{"compound": "amorphous SiO2 with 4.1 OH per nm²", "system": "reaction O-[C4H12NSi]* + AlMe3 → O-AlMe2* + [C4H12NSi]Me (AlMe3 = trimethylaluminium) at a full inhibitor layer of bis(dimethylamino)dimethylsilane (bound by SiMe2(NMe2)2 + H* → SiC4H12N* + C2H7N; 2.1 per nm²), 1.45 nm² cell, gas at 10 Pa", "method": "transition-state theory on ωB97M-V//r2SCAN+rVV10", "remark": "not checked against measurements; one patch of a glass that a learned potential made; other bonds change too; the slab has a lower form; with estimated vibrations", "log10 of the net rate per site in s⁻¹, ignoring competing reactions (150 °C)": -10.3, "log10 of the net rate per site in s⁻¹, ignoring competing reactions (250 °C)": -8.0, "log10 of the net rate per site in s⁻¹, ignoring competing reactions (350 °C)": -6.9}
{"compound": "amorphous Si3N4 film surface with NH2 and NH site densities of 4.3 and 4.3 nm⁻², respectively", "system": "reaction [C5H7O2]* + Ru(EtCp)(NC4H4) → EtCp* + [C5H7O2]Ru(NC4H4) (Ru(EtCp)(NC4H4) = (ethylcyclopentadienyl)(pyrrolyl)ruthenium) at a full inhibitor layer of acetylacetone (enol) (bound by Hacac + NH2* → C5H7O2* + NH3; 3.4 per nm²), 1.16 nm² slab cell, gas phase at 10 Pa", "method": "transition-state theory on HSE06-D3(BJ)//r2SCAN+rVV10", "remark": "not checked against measurements; from a constrained structure, not a true saddle; its edge-sharing tetrahedra may be unusually reactive; one patch of a glass that a learned potential made; the final products' energy is unknown; the slab has a lower form; with estimated vibrations", "log10 of the net rate per site in s⁻¹, ignoring competing reactions (150 °C)": -88.0, "log10 of the net rate per site in s⁻¹, ignoring competing reactions (250 °C)": -71.5, "log10 of the net rate per site in s⁻¹, ignoring competing reactions (350 °C)": -60.3}